DFT results

crystal; system; functional; largest shift of a host atom [Å]
anti-Th3P4-type Yb₄As₃; neutral Nᵢ center, calculated in a cell of 28 atoms; r²SCAN; 0.151